(1-ethyl-1,4-cyclohexadiene)(ethylbenzene)ruthenium adsorbed on a full inhibitor layer of acetic acid (bound by AcOH + OH* → C2H3O2* + H2O; 3.4 per nm²) on amorphous SiO$_2$ surface bearing 4.1 OH groups per nm² (A = 1.45 nm² per cell) was studied in transition-state theory on r2SCAN+rVV10 (remark: not checked against measurements; one patch of a glass that a learned potential made; the slab has a lower form; with estimated vibrations), where its Arrhenius E$_{des}$ for intact molecular desorption at 250 °C equals 0.71 eV, its log10(A$_{des}$ / s⁻¹) for molecular desorption at 250 °C equals 19.1, its common logarithm of k$_{des}$ in s⁻¹ for the molecularly adsorbed species leaving intact at 150 °C equals 10.6 and its common logarithm of k$_{des}$ in s⁻¹ for the molecularly adsorbed species leaving intact at 250 °C equals 12.3.
Within optB88-vdW//rev-vdW-DF2, the surface reaction Al(CH3CH(CH2)CH3)Cl2(ads) → AlCl2(ads) + CH3CH(CH2)CH3(ads) on the Al termination of Al3Ti(110) (remark: this method puts whole depositions too far uphill) is found to have a ΔE$_{rxn}$ (species adsorbed separately) of 0.37 eV.
wurtzite AlN with Sc on 50% of the cation sites ((0001) film at -1% biaxial strain, one quasi-random Al24Sc24N48 cell) was studied in r2SCAN+rVV10 (remark: not checked against measurements), where its static k value perpendicular to the c-axis at fixed strain equals 10.09 and its low-frequency dielectric constant for E ∥ c, clamped cell equals 15.85.
Within r2SCAN-D4//ωB97X-D3(BJ), electron-impact ion-pair formation from gas-phase GaFCl giving GaF⁺ and Cl⁻ (remark: not checked against measurements) is found to have an E$_{th}$ (thermochemical, 0 K) of 8.99 eV.
an O vacancy with added H near the interface of amorphous Al2O3 on bixbyite In2O3(001) (5.2 Å into the amorphous Al2O3 from interface 1) was studied in DFT-HSE06 (remark: one site in one model; a nearby site is lower; a lower state of another sort isn't counted; a lower structure may be missing; the passivant doesn't stay bonded at the defect; includes a wider rearrangement of the stack; not checked against measurements), where its defect passivation energy for atom exchange with H$_2$ molecules at a mid-gap Fermi level in bixbyite-type In$_2$O$_3$ (negative when exothermic) equals -4.88 eV.
EtSH adsorbed on a free monolayer of MoS2 (coverage 0.72 per nm², intact) was studied in r2SCAN+rVV10 (remark: not checked against measurements), where its E$_{ads}$ (negative for stable adsorption) equals -0.33 eV.
Mo(CO)6 adsorbed on a full inhibitor layer of methanethiol (bound by MeSH + OH* → CH3S* + H2O; 4.5 per nm²), less one molecule per cell, on amorphous Al$_2$O$_3$ surface bearing 7.2 OH groups per nm² (10 Pa gas pressure, 1.11 nm² cell) was studied in transition-state theory on r2SCAN+rVV10 (remark: not checked against measurements; one patch of a glass that a learned potential made; the slab has a lower form; with estimated vibrations), where its log10 of the fractional coverage of physisorbed or chemisorbed intact molecules in equilibrium with the gas at 250 °C, not counting reactions equals -6.5.
the second transition state in the aqueous cleavage of the Si-O bond of SiF2-O in the ring SiF2O(SiH2O)2 (a cluster model of strained SiO2) by acid hydrolysis with H3O⁺ (3 further explicit waters, etchant at 1 mol/L, associative path; at this point: 2 H transfers) was studied in B3LYP-D4/C-PCM, where its Si-O bond distance (bond to the leaving group) equals 1.888 angstrom and its magnitude of the imaginary vibrational frequency equals 392 1/cm.
Within harmonic transition-state theory on rev-vdW-DF2, the reaction Al(Me-amd)(CH3)* → Al(Me-amd)* + CH3* on Ru(10-15) (Me-amd: N,N'-dimethylacetamidinate) (remark: this method missed its lab check on barriers) is found to have a log10 k$_{fwd}$ (s⁻¹) at 200 °C of 12.6, a log10 k$_{fwd}$ (s⁻¹) at 300 °C of 12.6, a log10 k$_{fwd}$ (s⁻¹) at 400 °C of 12.6 and a log10(k$_{rev}$/s⁻¹) at 300 °C, per site at unit coverages of 8.6.
Within ωB97X-D3(BJ), gaseous GeH(NMe2)2 (name: bis(dimethylamido)hydridogermanium) is found to have a net Hirshfeld charge on the Ge atom of 0.27 e, a Hirshfeld net atomic charge of the lone H substituent at the central Ge of -0.07 e, a lowest Hirshfeld charge on a single dimethylamido ligand of -0.11 e, a maximum Hirshfeld charge among the dimethylamido ligands of -0.09 e, a Hirshfeld spin on Ge of 0.57 and a Hirshfeld spin population of the monatomic H ligand on the central Ge of 0.08.
Hf$_2$CuGe$_4$ in Cmcm, no. 63 (r2SCAN-relaxed structure, c < a < b) was studied in PBEsol + Boltzmann transport with a constant mean free path (remark: the same calculation in r2SCAN missed its lab check; a component's sign depends on the scattering that is assumed; so anisotropic that a polycrystal's value can lie far from the mean), where its weak-field ordinary Hall coefficient at 295 K with the magnetic field along the a axis equals 11.8 ×10⁻¹⁰ m³/C, its ordinary low-field Hall coefficient R$_H$ for B ∥ b at 295 K (negative for electrons) equals 2.39 ×10⁻¹⁰ m³/C, its weak-field ordinary Hall constant at 295 K for a c-axis field (positive if hole-like) equals 10.6 ×10⁻¹⁰ m³/C and its orientationally averaged weak-field ordinary Hall coefficient at 295 K equals 8.28 ×10⁻¹⁰ m³/C.
Within PBE0-D3(BJ)//ωB97X-D3(BJ), the gas-phase ligand exchange Ni(acac)2 + BH3 → NiH(acac) + BH2OC(CH3)(CHC(CH3)(O)) (acac: acetylacetonate) (remark: not checked against measurements; a ground state's spin is unsure) is found to have an enthalpy change from reactants to products at 298 K of -12.9 kJ mol⁻¹.
Within r2SCAN-D4//PBE0-D3(BJ), the gas-phase reaction Mo(CO)5(NCMe) → Mo(CO)4(NCMe) + CO (NCMe: acetonitrile) (remark: this method missed its lab check) is found to have a BDE_298 of 161.3 kJ mol⁻¹.
the gas-phase dissociative ionization e⁻ + MoF3Cl2 → MoF3Cl⁺ + Cl + 2 e⁻ was studied in ωB97M-V//ωB97X-D3(BJ) (remark: not checked against measurements), where its E$_{th}$ (thermochemical, 0 K) equals 11.73 eV.
Within r2SCAN+rVV10, the reaction Si2H6(g) + H* → SiH3* + SiH4(g) (exchange with a surface group; the molecule's Si atom gives one of its own H atoms to the leaving group, and takes the surface's) at a surface Si atom at a step's edge on hydrogen-passivated silicon (001) 2×1 surface having SB steps without rebonded edge atoms (A = 4.73 nm² per surface cell) is found to have a ZPE(TS) − ZPE(adsorbed state) of -0.03 eV, a ZPE correction to the transition state energy, referenced to the separated reactants of -0.01 eV, a ZPE shift of the initial-state adsorption energy (before reaction) of 0.02 eV and a zero-point correction to ΔE$_{rxn}$, from the separated reactants to the separated products of 0.00 eV.
Within r2SCAN+rVV10, polar orthorhombic (Pca21) ZrO2 with Sc on 6.25% of the cation sites and F on 3.12% of the anion sites (stress-free, one quasi-random Zr30Sc2O62F2 cell, single domain, axis 1 the long one and 3 along the polarization as counted from fluorite) (remark: not checked against measurements) is found to have a C$_{44}$ of 86 GPa, a C$_{55}$ of 88 GPa and a C$_{66}$ of 122 GPa.
polar orthorhombic (Pca21) ZrO2 with La on 6.25% of the cation sites and Nb on 6.25% of the cation sites ((001) film at 0% biaxial strain, one quasi-random Zr28La2Nb2O64 cell, single domain, axis 1 the long one and 3 along the polarization as counted from fluorite) was studied in DFT-PBEsol (remark: not checked against measurements), where its C$_{44}$ equals 76 GPa, its C$_{55}$ equals 74 GPa and its C$_{66}$ equals 109 GPa.
Within r2SCAN-D4//ωB97X-D3(BJ), the loss of H⁻ from CH$_2$SiH$_3$ on gas-phase electron attachment to leave neutral SiH$_3$CH (parent molecule: silylmethyl radical) (remark: not checked against measurements) is found to have an E$_{th}$ (thermochemical, 0 K) of 3.64 eV.
the Al vacancy on Al/Ni-terminated D513 Ni2Al3(01-11) (ideal cut, lowest-energy termination) was studied in DFT-r2SCAN (remark: not checked against measurements; its lowest form is Ni vacancy plus Ni on Al's site; a lower form of the defect may exist; this ideal face wouldn't be stable in equilibrium), where its effective formation energy (stoichiometric bulk reference, 300 °C) equals 1.60 eV.
An In atom (neighbours O at 2.11, 2.14 and 2.19 Å; H at 1.91 Å; nearest metal Zn at 3.06 Å; 1.91 Å from the defect) with the most spin in its sphere at an O vacancy holding one H (charge 0; as H on metal; the missing O was bonded to 3 In; nearest metals In at 2.0 Å, In at 2.0 Å, In at 2.7 Å, In at 3.4 Å and In at 3.5 Å) in amorphous oxide of In and Zn in the atomic ratio 2:1 was studied in LAK on r2SCAN geometries (remark: a learned potential made the glass; it may ionize in a larger cell; this form is never the stable one in HSE06), where its spin-up minus spin-down s-electron count in the atomic PAW sphere equals 0.088 electrons, its atomic p spin population (PAW sphere) equals 0.094 electrons and its l = 2 spin population in the atom's PAW augmentation sphere equals 0.000 electrons.
Within RPBE//rev-vdW-DF2, the decomposition of surface-bound CH$_3$CH(CH$_3$)OH to surface-bound CH$_3$CH(CH$_3$)O and hydrogen adatom on Cu(111) is found to have an energy of the activated complex relative to the reactant in the gas phase of 1.51 eV.
Within RPBE + transition-state theory with r2SCAN vibrations, the Al vacancy ($\mathrm{V_{Al}}$) in Al$_3$Zr in I4/mmm, no. 139 (tetragonal D0₂₃ phase, Pearson symbol tI16) (remark: the same calculation in r2SCAN missed its lab check on diffusion in compounds) is found to have a lg D of the defect itself, ⊥ c, 300 °C, D in cm² s⁻¹ of -10.1.
An ordered monolayer of the phosphonic acid C10H6F17O3P (R-PO(OH)2 → RPO3* + H2, R = 1H,1H,2H,2H-perfluorodecyl) on bare TiN(100) (2.8 molecules per nm², 1 per cell) was studied in optB88-vdW on rev-vdW-DF2 geometries (remark: not checked against measurements; noisy by about 0.05 eV), where its Φ$_{bare}$ equals 3.20 eV.
Within binary-encounter-Bethe (BEB) theory on Hartree-Fock orbitals with an ωB97M-V threshold, gaseous NiPr2 (name: diisopropylaminyl radical) (remark: not checked against measurements) is found to have an incident electron energy at maximum ionization cross section of 78 eV.
Within r2SCAN+rVV10, lone Rh atom on a substrate-free pristine hexagonal bilayer SiO$_2$ membrane (at its adsorption site) is found to have an electrons lost by Rh according to Bader charge analysis of 0.05 e, a site-projected moment of Rh (Hirshfeld scheme) of 1.01 μB, a M$_{tot}$ of 1 μB, a nearest-neighbor Rh–O distance of 2.49 angstrom and a nearest-neighbor Rh–Si distance of 3.02 angstrom.
Within DFT-r2SCAN, an extra K atom in amorphous SiBCN with 8% H (charge +1, mean over cells' lowest sites) (remark: the glass is a bond-switching model; the guest binds to a flaw of the glass in some cells) is found to have an electrons lost by K according to Bader charge analysis of 0.89 e and a M$_{tot}$ of 0 μB.
Within B3LYP-D4/C-PCM, the second transition state in the aqueous cleavage of the Si-O bond of Si(OSiH3)2F-OSiH3 (a cluster model of SiO2) by water (helped by HF) (3 further explicit waters, etchant at 1 mol/L, associative path; at this point: Si-O breaks and 3 H transfers) is found to have a Si-O bond distance (bond to the leaving group) of 1.805 angstrom and a magnitude of the imaginary vibrational frequency of 518 1/cm.
Diffusion of the $\mathrm{C_{O}}$-$\mathrm{V_{O}}$ complex in monoclinic Ga$_2$O$_3$ (path: the lowest for long-range travel along one line, charge 0) was studied in DFT-r2SCAN (remark: not checked against measurements), where its activation energy for migration equals 2.77 eV.
B on N's site beside a vacancy of N in free-standing monolayer h-BN was studied in r2SCAN+rVV10 + spin-orbit coupling (remark: the conduction band edge is a weakly bound state; such values missed their lab check), where its (+/0) thermodynamic transition level below the conduction band edge equals 4.59 eV and its (0/−) thermodynamic transition level below the conduction band edge equals 1.71 eV.
Within a mean-field microkinetic model on r2SCAN+rVV10//rev-vdW-DF2 (worse than guessing on published processes), the Rh(CH$_2$CHCH$_2$)(CO)$_2$/purge/SiH$_4$/purge sequence for thermal RhSi ALD on MnP-structured RhSi(011) with Si termination (cell axes b < a < c) (doses: 10 Pa for 2 s then 100 Pa for 10 s, with 5 s purges) (remark: this model missed its lab check; growth from the precursor alone may be false; the model has no sink for the precursor's carbon, so any that stays limits growth; self-limited growth, with solid C favoured) is found to have a net per-cycle Rh growth at 300 °C of 4.3 atoms/nm² and a net per-cycle Si growth at 300 °C of 5.7 atoms/nm².
Hf$_{0.5}$Zr$_{0.5}$O$_2$:Al (Pca2₁, 6.25% cation-site substitution, 1.56% of O sites vacant for charge balance) ((001)-oriented film at +2% epitaxial strain, biaxial, one Hf$_{15}$Zr$_{15}$Al$_2$O$_{63}$ special quasirandom structure, uniform switching through the Pbcm phase, oxygen ions passing through the cation planes) was studied in HSE06 on r2SCAN+rVV10 geometries, where its computed electronic band gap (at the transition state) equals 4.76 eV.
An O atom (bonded to 3 Hf at 2.10 to 2.21 Å; 5.5 Å into the amorphous HfO2 from the interface) in a stack of HfO$_2$-covered, indium-terminated InP(001) was studied in HSE06 ΔSCF (remark: atoms' shifts narrowly missed their lab check; one small model of the interface), where its O 1s core-level shift with respect to the mean binding energy in the a-HfO$_2$ interior equals -0.28 eV.